We ran CCSD(T)//PBE0-D3(BJ) on the gas-phase reaction Rh(C5Me5)(chd) → Rh(C5Me5) + chd (chd: 1,3-cyclohexadiene) (remark: not checked against measurements) and found that its ΔH_diss(298 K) of the bond is 375.0 kJ/mol. We ran HSE06 on r²SCAN geometries on a Ga atom (bonded to 4 O; 3.00 Å from the defect) at interstitial H (charge -1; as a hydroxyl; nearest metals Zn at 2.4 Å, In at 2.7 Å, Ga at 3.0 Å, Zn at 3.4 Å and Zn at 4.0 Å) in low-density amorphous InGaZnO4 (4.75 g/cm³) (remark: such values missed their lab check; a learned potential made the glass; metals trap two of the electrons, and in HSE06 such forms are almost never as stable as charge +1; includes a lasting rearrangement of the glass) and found that its ⁷¹Ga quadrupole coupling C_Q (eQV_zz/h) is -24.1 MHz. When C atoms randomly occupying interstitial sites in tungsten [Im-3m] (defect-to-lattice-site ratio 6.0:100) is calculated with LDA on PBEsol geometries, the density of states at the Fermi level is 0.52 states/(eV atom). We ran optB88-vdW//r²SCAN+rVV10 on benzenethiol adsorbed on Mo(110) (clean surface) (1.12 nm² supercell) (remark: not checked against measurements) and found that its adsorption energy for molecular (undissociated) adsorption, negative if favourable is -3.12 eV.